{"compound": "CCu₃Mn₉N₂", "space_group": "P3̄m1", "method": "AM05", "remark": "doubtful: it includes the strain energy of another functional's geometry", "energy of mixing ΔE_mix (reference states: Mn₃CuN and Mn₃CuC, both in space group Pm3̄m) [meV per atom]": -3.258}